First-principles data

With r²SCAN, we obtain for a (01-15) slab of Ru1 Ta4 [R-3m] a work function of 4.67 eV.
With r²SCAN, we obtain for a (10-11) slab of Nb6 Sn6 Y1 [P6/mmm] a work function of 4.33 eV.
With r²SCAN, we obtain for a (010) slab of Hf1 Mo1 V1 [Imma] a work function of 3.86 eV.
With r²SCAN, we obtain for a (31-1) slab of Nb₂O₃ (niobium(III) oxide) [C2/c] a work function of 4.05 eV.